Simulation summary

an extra Rh atom in amorphous GeO2 (Fermi level at mid-gap) was studied in DD-PBE0 on r2SCAN geometries (remark: not checked against measurements; a learned potential made the glass; this method may prefer other sites), where its minimum-energy charge state q equals 1 e. The reaction Te-O + NH3 → Te-NH2 + H-O of one molecule with one Te-O bond in glassy TeO2 (attack on Te bonded to 4 O, cleaving one typical 1.99 Å bond to O that bridges 2 Te at 123°) was studied in PBE0-D3(BJ) on r2SCAN+rVV10 geometries (remark: barely checked against measurements; a learned potential made the glass; probably about 0.2 eV too low, to judge by coupled cluster on molecules; the attacked bond doesn't fully break), where its ΔE‡ (relative to the separated gas molecule and glass) equals 1.58 eV. An In atom (bonded to 5 O; 2.58 Å from the defect) at interstitial H (charge +1; as a hydroxyl; nearest metals In at 2.6 Å, In at 2.6 Å, Zn at 2.7 Å, In at 2.8 Å and In at 3.3 Å) in amorphous In-Ga-Zn oxide (In:Ga:Zn = 10:1:1) was studied in HSE06 on r2SCAN geometries (remark: such values missed their lab check, which had only other elements; a learned potential made the glass), where its C_Q (e²qQ/h) of ¹¹⁵In equals 257 MHz. Within r2SCAN+rVV10, the reaction Si-O + CH3OH → Si-OCH3 + H-O of one molecule with one Si-O bond in borophosphosilicate glass with a 3:2:14 molar ratio of boron to phosphorus to silicon (model composition Si28B6P4O75) (attack on Si bonded to 4 O, cleaving one typical 1.61 Å bond to O that bridges 2 Si at 137°) (remark: this method missed its lab check on reaction energies; the glass is a bond-switching model) is found to have a ΔG_r (T = 25 °C, p_i = 1 bar for every gas) of 1.06 eV, a ΔG_r (T = 400 °C, p_i = 1 bar for every gas) of 1.75 eV and a ΔG_r (T = 900 °C, p_i = 1 bar for every gas) of 2.61 eV. Within r2SCAN+rVV10, As-doped wurtzite AlN (8.33% anion substitution) (no applied stress, Al48N44As4 supercell, polarization reversed uniformly by way of the layered hexagonal phase) is found to have a transition-state volume per cation of 21.28 Å^3, a (c/a)_TS of 1.262 and a calculated bandgap energy (at the transition state) of 2.23 eV. An O atom (in a molecule with no bond to the surface; bonded to C and Si; one of 3 alike) of intact adsorbed (3-aminopropyl)triethoxysilane on β-Si3N4 (0001) facet functionalized with NH2 at 6.0/nm² and NH at 6.0/nm² (surface coverage 0.67 nm⁻²) was studied in HSE06 ΔSCF on r2SCAN+rVV10 geometries (remark: not checked against measurements), where its core-level O 1s binding-energy shift (relative to O bonded to C and Si in gaseous APTES) equals -0.62 eV. Within PBEsol on rescaled r2SCAN geometries, a self-supporting film (orientation (111), thickness 1.53 nm) of Al2Sc intermetallic (Fd-3m, #227) (13-atomic-layer slab, Al-terminated on both sides, unrelaxed spacing of 1.64 Å to the subsurface Sc layer) (remark: not checked against measurements) is found to have an excess energy with respect to bulk at 0 K with metallic aluminum as the reference for surplus atoms of 0.156 eV atom⁻¹ and a surface energy per nominal area at 0 K (excess atoms referenced to Al metal) of 1.07 J m-2. the reaction Ru(PhEt)(chd)* → Ru(PhEt)* + chd* on Ru(10-11) (PhEt: ethylbenzene, chd: 1,3-cyclohexadiene) was studied in harmonic transition-state theory on RPBE//rev-vdW-DF2 (remark: only an estimate, as no saddle converged), where its 300 °C reverse rate constant per site at unit coverages, log10(k/s⁻¹) equals -32.3 and its log10 γ at 300 °C, γ = reaction probability per gas-surface collision equals -31.0. Within GGA-PBEsol, migration of the Te(C)–Va(C) pair in diamond (C) (path: the lowest for long-range travel, charge 0) (remark: depends on the cell's size) is found to have a migration energy barrier of 10.10 eV. Within r2SCAN molecular dynamics, the recoil ejection of SiF2 from the surface of F-substituted α-quartz SiO2(0001) (9.7 geminal silanols nm⁻² before, 6.3 nm⁻² OH → F) (SiF2 given 17.77 eV along the outward surface normal as one unit, bound by 2 Si-O bonds, Si 1.28 Å beneath the top atom, 1.44 nm² cell, T = 0 K, one MD run, leaving fragment counted as the kicked atoms and any ligands that stayed on them, without those that detached) (remark: may be off, as the trajectory didn't conserve energy well) is found to have a surface-ward force on the departing fragment at 7.51 fs of 8.29 eV/Å, a surface-ward force on the departing fragment at 16.49 fs of 9.39 eV/Å, a surface-ward force on the departing fragment at 26.23 fs of 9.33 eV/Å, a surface-ward force on the departing fragment at 42.73 fs of 6.44 eV/Å, a surface-ward force on the departing fragment at 84.73 fs of 0.15 eV/Å and a surface-ward force on the departing fragment at 200.23 fs of 0.43 eV/Å. Within RPBE//rev-vdW-DF2, the step N2H4* → NH2NH* + H* on hfac-precovered Rh(211) (1.7 hfac/nm²) (1.78 nm² cell, hfac: hexafluoroacetylacetonate) (remark: the layer has a lower arrangement that the search missed; the barrier may be too high, as the path starts above the reactants' lowest state; the layer rearranges into a higher form than its reference, and a lower one may exist; the search may have missed a lower arrangement of the layer; any barrier to entering the layer is left out) is found to have an energy of the activated complex relative to the reactant in the gas phase of 0.25 eV. Within transition-state theory on r2SCAN+rVV10, the reaction AsH3(g) + CH3* → AsH2* + CH4(g) (exchange with a surface group; the molecule's H atom bonds to the surface group's C atom, and the rest of the molecule stays on the surface) at a surface In atom on otherwise unpassivated InSb(110) surface (H bonded to a neighbouring Sb, A = 1.80 nm² per cell) (remark: not checked against measurements) is found to have a lg(r/s⁻¹) per free surface site, gas → TS, 1 Torr, 300 °C of -1.9, a lg(r/s⁻¹) per free surface site, gas → TS, 1 Torr, 400 °C of -1.4, a lg(r/s⁻¹) per free surface site, gas → TS, 1 Torr, 500 °C of -0.9, a log10 of the surface reaction rate constant in s⁻¹, starting from the adsorbed state, at 300 °C of 3.5, a log10 of the surface reaction rate constant in s⁻¹, starting from the adsorbed state, at 400 °C of 4.7 and a log10 of the surface reaction rate constant in s⁻¹, starting from the adsorbed state, at 500 °C of 5.6. The solute element Au at the (111)-oriented free surface of Cu (Fm-3m, #225) (referenced to gold replacing a surface-layer copper atom in the middle of the terrace, one solute per 7.6 Å of step, on unreconstructed vicinal (332) with terraces of width 11.7 Å and close-packed B steps exposing triangular microfacets) was studied in RPBE on rescaled PBEsol geometries (remark: not checked against measurements), where its relative energy of the solute on a step-edge Cu lattice site equals -0.07 eV, its site energy of the solute embedded in the lower terrace in place of a top-layer copper atom at the step foot equals 0.23 eV, its E_site (solute adatom attached to the step, μ_Cu = E_bulk per atom) equals 0.14 eV and its site energy of the solute adsorbed on the terrace, with a bulk reservoir for the extra copper atom equals 0.54 eV. A Sc substitutional on Si adjacent to a Sc substitutional on Si in 4H-SiC (4H polytype, charge -1, spin 1/2, on the quasi-cubic site of Si and the quasi-cubic site of Si, about C1 symmetry, nucleus: Si with 4 C at 1.81 to 1.89 Å, 1.81 Å from the atom with the most spin, mean of 2 alike) was studied in PBEsol on HSE06 geometries, where its atomic spin population (Voronoi partitioning) equals 0.007 electrons. the reaction Al(C2H5)(Cp)* → Al(Cp)* + C2H5* on Al-terminated D023-ZrAl3(110) was studied in RPBE//rev-vdW-DF2 (remark: this method puts whole depositions too far uphill), where its energy change of the surface reaction, each species adsorbed on its own equals -0.37 eV. A Zn atom (neighbours O at 1.92, 1.98, 2.08 and 2.11 Å; nearest metal Zn at 2.87 Å) in amorphous multicomponent oxide with In, Ga and Zn cations in a mole ratio of 2:3:1 (pristine, quenched model 8) was studied in HSE06 ΔSCF on r2SCAN geometries (remark: not checked against measurements; a learned potential made the glass), where its Zn 2p XPS binding energy shift vs. the mean over Zn atoms in the defect-free film equals 0.17 eV. Sn on Hf's site next to Zr on Hf's site in monoclinic HfO2 (P21/c) (charge -1, spin 1/2, about C1 symmetry, nucleus: O with 3 Hf at 2.12 to 2.19 Å and 1 Sn at 2.31 Å, 2.31 Å from the atom with the most spin) was studied in HSE (remark: this charge is never the stable one), where its integrated p spin density inside the atomic PAW sphere equals 0.059 electrons. Within r2SCAN with semicore states, an In atom (bonded to 6 O at 2.07 to 2.50 Å) in amorphous multicomponent oxide with In, Ga and Zn cations in a mole ratio of 3:2:1 (pristine, quenched model 6) (remark: such values missed their lab check, which had only other elements; a learned potential made the glass) is found to have a C_Q (e²qQ/h) of ¹¹⁵In of -279 MHz. An O atom (bonded to 3 In; 3.33 Å from the defect) at interstitial H (charge -1; as H on metal; nearest metals Zn at 1.6 Å, In at 1.9 Å, Ga at 2.8 Å, In at 2.9 Å and Ga at 3.0 Å) in amorphous In-Ga-Zn oxide (In:Ga:Zn = 4:1:1) was studied in HSE06 on r2SCAN geometries (remark: such values missed their lab check; a learned potential made the glass; usually not the lowest form at this charge; includes a lasting rearrangement of the glass), where its oxygen-17 quadrupolar coupling C_Q equals 3.74 MHz. Within r²SCAN, a Zn atom (bonded to 4 O; 3.35 Å from the defect) at an O vacancy holding one H (charge -1; as H on metal; the missing O was bonded to 1 In and 2 Zn; nearest metals Zn at 1.7 Å, Zn at 1.9 Å, In at 2.1 Å, Zn at 3.3 Å and Zn at 3.5 Å) in indium zinc oxide (amorphous, 1 In per 1 Zn) (remark: such values missed their lab check; a learned potential made the glass; it may ionize in a larger cell; metals trap two of the electrons, and in HSE06 such forms are almost never as stable as charge +1) is found to have a C_Q(⁶⁷Zn) of 26.2 MHz and an electric-field-gradient (EFG) asymmetry η of 0.63. Within LAK on r2SCAN geometries, an In atom (bonded to 5 O and 1 H; to 6 O without the defect; 1.97 Å from the defect) at an O vacancy holding one H (charge +1; as H on metal; the missing O was bonded to 1 In and 2 Zn; nearest metals Zn at 1.8 Å, Zn at 1.9 Å, In at 2.0 Å, In at 3.2 Å and In at 3.7 Å) in amorphous In-Zn oxide (In:Zn = 5:1) (remark: such values missed their lab check, which had only other elements; a learned potential made the glass) is found to have a C_Q (e²qQ/h) of ¹¹⁵In of -136 MHz. Within binary-encounter-Bethe (BEB) theory on G0W0 levels//ωB97X-D3(BJ), gaseous TiCl4 (name: titanium tetrachloride) (remark: not checked against measurements) is found to have a total electron-impact ionization cross section Q_ion(100 eV) of 15.9 Å², a total electron-impact ionization cross section Q_ion(200 eV) of 12.4 Å², a total electron-impact ionization cross section Q_ion(500 eV) of 7.18 Å² and a total electron-impact ionization cross section Q_ion(1000 eV) of 4.32 Å². As on Ga's site next to a vacancy of Ga in zinc-blende GaAs (F-43m) (charge 0, spin 1/2, about C1 symmetry, nucleus: As with 4 Ga at 2.45 to 2.47 Å, 4.05 Å from the atom with the most spin) was studied in DD-PBE0 on HSE06 geometries (remark: probably depends on the cell's size; rough, as it's sensitive to the k-mesh), where its ⁷⁵As nuclear quadrupole coupling constant equals 8.01 MHz. Within LAK with a full core hole on r2SCAN geometries, an O atom (neighbours Ga at 1.98 Å (which has 5 O), In at 2.14 Å (5 O), In at 2.18 Å (6 O), In at 2.27 Å (6 O)) in indium gallium oxide (amorphous, 2 In per 1 Ga) (defect-free, melt-quenched sample 8, broadened by 1 eV, energy scale aligned to the experimental peak of ZnO) (remark: not checked against measurements; a learned potential made the glass) is found to have a cross section at the 1st of 3 maxima in the O K-edge NEXAFS spectrum of 1.09 Mb, an O K-edge XAS peak cross-section (peak 2 of 3) of 0.71 Mb and an oxygen K-edge X-ray absorption cross section at peak 3 of 3 of 0.63 Mb. the conversion of aqueous [Ru(C2H3O2)(H2O)5]⁺ and C2H3O2⁻ into dissolved [Ru(C2H3O2)2(H2O)4] plus H2O (ligand, in any protonation state: acetate) was studied in PBE0-D3(BJ)/SMD//B3LYP-D4 with no outer waters (remark: the same calculation in ωB97M-V/SMD missed its lab check; the method's mean absolute error on like measurements is 10.0 log units), where its decadic logarithm of the complexation constant at 25 °C equals 9.0. Within r²SCAN, a three-coordinated Si dangling-bond site (neighbours: two Si, one O) near the interface of La-doped HfO2/SiO2 on a Si(001) substrate (0.4 Å into the Si from interface 4, the lower (001) face of Si against SiO2, total charge 0, reaction: Si• + H2 → Si-H + H) (remark: one path at one site in one model; the same calculation in HSE06 missed its lab check) is found to have a total-energy change from separated reactants to separated products of 1.00 eV. An ordered monolayer of the carboxylic acid C7HF5O2 (R-COOH → RCOO* + H*, R = pentafluorophenyl, H* on a surface anion) on bare monoclinic WO3(001) (1.84 molecules per nm², 1 per cell) was studied in rev-vdW-DF2 (remark: this kind of calculation missed its lab check; such changes were mostly too negative; protons moved, so the layer isn't quite the equation's product), where its coating-induced work function change Δφ from the vacuum level shift under flat-band conditions equals -0.81 eV. Within r2SCAN+rVV10, HfO2:Al,W (6.25 and 3.12 cat%, respectively) in the monoclinic P21/c phase (0 GPa, Hf29Al2WO64 quasirandom supercell, single configuration) is found to have an effective coordination number (ECN) of O of 3.3 and a mean interatomic distance from O to its bonded neighbors of 2.101 Å. Within ωB97X-D3(BJ), the homogeneous gas-phase protolytic reaction between TaH(CH3O)4 and H2 producing TaH2(CH3O)3 and CH3OH is found to have a Δ_rS(298 K, 1 bar) of 53.7 J/(mol K) and a ΔZPE_rxn of 17.2 kJ mol⁻¹. Within harmonic transition-state theory on r2SCAN+rVV10//rev-vdW-DF2, the reaction RuCp2* → Ru(cyclo[CCHCHCHCH])(Cp)* + H* on Al-terminated RuAl(100) precovered with 6.2 CH3 per nm² (simulation cell of 1.61 nm² in the surface plane) (remark: the same calculation in rev-vdW-DF2 missed its lab check on clean surfaces' barriers; may be too fast, as any rise to the separated fragments isn't counted) is found to have a base-10 logarithm of the forward reaction rate constant in s⁻¹ at 200 °C of -2.0, a base-10 logarithm of the forward reaction rate constant in s⁻¹ at 300 °C of 0.6, a base-10 logarithm of the forward reaction rate constant in s⁻¹ at 400 °C of 2.4 and a log10 of the reactive sticking probability at 300 °C, assuming no blocking by the layer of -9.4. Within r2SCAN+rVV10 on rev-vdW-DF2 geometries, an ordered monolayer of the amine C8H19N (R-NH2 → RNH2*, R = octyl) on bare rutile GeO2(110) (2.8 molecules per nm², 1 per cell) (remark: not checked against measurements; sensitive to the slab's thickness) is found to have a reaction energy per molecule relative to the uncoated surface and gas-phase molecules (negative = favorable) of -2.62 eV. The 18 In atoms in indium zinc oxide (amorphous, 1 In per 3 Zn) (pristine, quenched model 5) was studied in r²SCAN (remark: not checked against measurements; a learned potential made the glass), where its rms deviation of per-atom initial-state In 1s shifts from their mean equals 0.21 eV, its minimum minus mean In 1s binding energy in the initial-state approximation equals -0.57 eV and its ΔBE_max(In 1s) (initial-state approximation, referenced to the site average) equals 0.36 eV.